Computed values

Within r²SCAN, Ta2Ni3Ga in P6_3/mmc (plane: (0 0 1), along: 2 1 0) is found to have an ideal shear strength of 16.5 GPa and a γ at τ_max of 24 %.